According to PBEsol+SOC, fcc Zr has a N(E) within ~0.4 eV of E$_F$ of 1.423 states/eV per atom. At the SevenNet-l3i5 (machine-learned potential) level, Pb7S5Se2 [R-3m] (remark: without LO-TO splitting) shows a top zone-centre optical mode of 227 1/cm. According to PET-OMAD-S (machine-learned potential), ordered Nb$_{0.5}$Ta$_{0.5}$HfSi$_2$ [Pmmm] has a bulk modulus K of 154 GPa. According to PET-OMat-S (machine-learned potential), NiPd$_5$Ru$_6$ [Immm] has a bulk modulus K of 230 GPa.